{"compound": "magnesium aluminum selenide Mg₂Al₂Se₅", "space_group": "P3̄m1", "system": "at 3 gigapascals", "method": "PBEsol+D3(BJ)", "remark": "doubtful", "average electron effective mass [m_e]": 0.18}
{"compound": "InB₂N₃", "space_group": "P6₃/m", "system": "at 1 gigapascals", "method": "optB88-vdW", "average electron effective mass [m_e]": 0.29}
{"compound": "aluminum gallium nitride AlGaN₂", "space_group": "P3m1", "method": "PBEsol", "average electron effective mass [m_e]": 0.23}
{"compound": "magnesium cadmium sulfide MgCdS₂", "space_group": "P3m1", "method": "PBEsol", "average electron effective mass [m_e]": 0.19}
{"compound": "CuAlTe2", "space_group": "I-42d", "system": "-2.25% uniaxial strain along [001]", "method": "HSE06", "average electron effective mass [m_e]": 0.14}
{"compound": "hafnium titanium tin sulfide Hf₂Ti₂SnS₁₀", "space_group": "C2/m", "system": "+2.4% biaxial strain parallel to (100), zero out-of-plane strain", "method": "rev-vdW-DF2", "average electron effective mass [m_e]": 0.76}
{"compound": "BaLaSe2F", "space_group": "P4/nmm", "method": "r2SCAN", "average electron effective mass [m_e]": 0.46}
{"compound": "Pb4Sn2SeTe5", "space_group": "P3m1", "method": "HSE06", "remark": "doubtful", "average electron effective mass [m_e]": 0.13}